## ZnSnPbSe<sub>3</sub> (No. 156)
PBEsol results
volume: 30.6 Å3/atom

## Sn<sub>4</sub>PbSe<sub>5</sub> (No. 87)
PET-OMat-S (machine-learned potential) results
K<sub>0</sub>: 46 GPa

## MnNaKH<sub>6</sub> (No. 119)
HSE06+SOC results
largest single-site spin moment (m<sub>max</sub>): 3.236 Bohr magnetons
largest orbital moment magnitude on any atom: 0.004 Bohr magnetons

## strontium pyroantimonate (No. 12)
r2SCAN results
E<sub>form</sub>: -2.18 eV per atom

## HgSnPbSe<sub>3</sub> (No. 11)
mBJ results
average electron effective mass: 0.27 m₀

## InNi<sub>2</sub>CoSb (No. 187), +1.5% strain along [1-100], no Poisson relaxation
MACE-MPA-0 (machine-learned potential) results
strain energy per atom: 2.207 meV atom⁻¹
uniaxial stress (tension positive): 2.944 GPa

## Zn3CdIr4Rh4Al4 (P-43m)
SevenNet-0 (machine-learned potential) results
volume: 14.2 Å3/atom

## Cd<sub>2</sub>ZnV (No. 123)
MACE-MPA-0 (machine-learned potential) results
volume: 17.9 Å3/atom